beta2-Na2UF6, neutral sodium-site vacancy (VNa), 27-atom cell
functional: PBEsol+U
net spin magnetic moment per cell: 5 μ_B
maximum local spin moment: 1.704 μ_B

Sc5Si2As (Fmmm), neutral scandium-site vacancy (VSc) (14-fold site), 32-atom cell
functional: r²SCAN
mean radial displacement of the defect's first coordination shell (positive outward): -0.035 Å
maximum displacement of a host atom from its unrelaxed position: 0.147 Å

Ag2SnS2Te (Cmc21)
functional: GAM
remark: doubtful: it includes the strain energy of another functional's geometry
E_form: -0.16 eV atom⁻¹

Ni3Cu (C2/m), (010) slab, 4.9 Å film
functional: r²SCAN
magnetization M: 0.54 μ_B/atom

Sc3RuPd2 (P4/mmm), (110) slab, 9.1 Å film
functional: r2SCAN-L
density of states within about 0.2 eV of the Fermi energy: 0.669 states/eV per atom

WMo8 (I4/mmm), (101) slab, 8.9 Å film
functional: GGA-PBEsol
γ_surf: 3.58 J/m2

Zr8ZnN4 (P-1), neutral zirconium-site vacancy (VZr) (site 2 of 2), 26-atom cell
functional: GGA-PBEsol
remark: doubtful: it relaxed to a cell whose proportions differ from the given one's by over 8%
density of states within about 0.4 eV of the Fermi energy: 0.629 states/eV per atom

Fe2O3 (R-3c)
functional: GGA-PBEsol
remark: doubtful: the run may have ended in a false, metastable or unconverged electronic or spin state
density of states within about 0.4 eV of the Fermi energy: 0.770 states/eV per atom
spin polarization ratio near the Fermi energy: -76.38 %
maximum local spin moment: 0.864 μ_B
observed: ordered moment = 4.9 μB (hematite, for Fe, bulk)

Ca5Ge3H (I4/mcm)
functional: HSE12s
density of states within about 0.4 eV of the Fermi energy: 0.420 states/eV per atom

Zr2RuPd (P4/mmm), neutral Zr-on-Pd antisite, 32-atom cell
functional: r²SCAN
density of states within about 0.4 eV of the Fermi energy: 0.819 states/eV per atom

MgCd2ZnO4 (Cmmm)
functional: BLYP+D3
polycrystalline shear modulus in the Voigt-Reuss-Hill approximation: 44.84 GPa
polycrystalline Young's modulus (Hill): 118.0 GPa
VRH Poisson's ratio: 0.316
polycrystalline longitudinal sound velocity: 5.140 km/s
aggregate shear-wave velocity V_S: 2.667 km/s
elastic Debye temperature θ_D: 383.3 K

MoCu (P4/mmm), (110) slab, 7.2 Å film
functional: HSE
calculated band gap: 0.00 eV

Ca2Pt3AgGe4 (P-4m2), neutral platinum-site vacancy (VPt) (5-fold site), 30-atom cell, from the pure elements
functional: GGA-PBEsol
defect formation energy: 1.98 eV

KLiCu2Br4 (I222), (001) slab, 4.2 Å film
functional: HSE12s
calculated band gap: 4.39 eV

PdZrMoSe6 (Cm), neutral Se vacancy (site 1 of 6), 27-atom cell
functional: optB88-vdW
density of states within about 0.4 eV of the Fermi energy: 0.321 states/eV per atom

NbSiSb (P4/nmm)
functional: OFR2
density of states within about 0.2 eV of the Fermi energy: 0.179 states/eV per atom

thortveitite-type scandium disilicate, lutetium on the scandium site (LuSc), 1 in 6
functional: GGA-PBEsol
ΔE_sub: -0.14 eV

LaY5Sb6 (C2/m), (010) slab, 13.1 Å film
functional: r²SCAN
density of states within about 0.2 eV of the Fermi energy: 0.223 states/eV per atom

Ni2AgIn (P-3m1), (10-10) slab, 10.2 Å film
functional: r²SCAN
work function φ: 4.15 eV

Sc2ZrNiCu2Al3 (Amm2)
functional: HSE
volume: 16.3 Å^3/atom

ordered ZnS0.25Te0.75 (Amm2), selenium on the tellurium site (SeTe) (site 1 of 2), 1 in 12
functional: r²SCAN
ΔE_sub: -0.55 eV

TaW3S7Te (P3m1)
functional: LDA
density of states within about 0.4 eV of the Fermi energy: 0.208 states/eV per atom

Zr2IrPtSi2 (Pmn21)
functional: GGA-PBEsol
lowest zone-center optical phonon frequency (negative if imaginary): 89.39 cm⁻¹

V5Se4 (I4/m), silicon on the vanadium site (Si_{V}) (12-fold site), 6.67% Si
functional: r²SCAN
lattice constant a: 9.400 Å
unit-cell edge length c: 3.439 Å
mean distance between the dopant and its 12 nearest neighbours: 2.618 Å
change in cell volume per atom: 5.955 %

Co3Rh2PtNi2 (Cm)
functional: HSE
magnetization M: 1.26 μ_B/atom

ZrPd2Al5 (I4/mmm), (100) slab, 10.2 Å film
functional: GGA-PBEsol
density of states within about 0.2 eV of the Fermi energy: 0.382 states/eV per atom

RbKLu2P2O (I4mm)
functional: GGA-PBEsol
volume: 24.1 Å^3/atom

Ti4AgZn, (110) film, about 8 Å thick, with Au for the outermost Ag
functional: HSE
calculated band gap: 0.00 eV

La8PtGe5 (I-4)
functional: r²SCAN
lattice constant a: 9.259 Å
unit-cell edge length c: 9.548 Å

Y4SnN2S (P-6m2)
functional: LDA
density of states within about 0.4 eV of the Fermi energy: 0.332 states/eV per atom

Ba2LuWO6 (Fm-3m), (110) slab, 11.7 Å film
functional: N12
work function φ: 3.24 eV

ordered ScAs0.5Sb0.5 (P63/mmc), neutral lithium interstitial (Li_{i}), 32-atom cell
functional: HISS
density of states within about 0.4 eV of the Fermi energy: 0.188 states/eV per atom